* amorphous SiO2 with a surface OH density of 4.1 nm⁻², surface O atom (bonded to Si; accepting an H bond from N, accepting an H bond from O; 0.4 Å below the adsorbate-free surface's top heavy atom) beside reacted Zr(NEtMe)4 (turned into C12H34N4Zr (with H2 from the slab, on O)), surface coverage 0.69 nm⁻²: HSE06 ΔSCF on r2SCAN+rVV10 geometries (remark: its lab check passed, but had no case like this; one small patch, and a learned potential made the glass; the surface is metastable, as it has a lower form; other products may be lower) O 1s BE (vs. E_vac of the adsorbate-free surface, one-point calibration to experiment) 535.39 eV, O 1s CLS relative to the substrate component -2.78 eV